DFT results

Q: What does RPA@r2SCAN give for AgAlHfNi (F-43m, cubic)?
A: The ΔHf is -0.11 eV per atom.

Q: What does MACE-MPA-0 (machine-learned potential) give for Co4Ge4TaV3 (Cm, monoclinic)?
A: The ΔHf is -0.33 eV per atom.